First-principles data

r2SCAN gives Mg3CuGa3Ge2 in P-62m a Bader volume averaged over Mg sites of 6.5 Å³, a Bader volume averaged over Cu sites of 19.2 Å³, a Bader volume averaged over Ga sites of 19.2 Å³ and a Bader volume averaged over Ge sites of 30.1 Å³.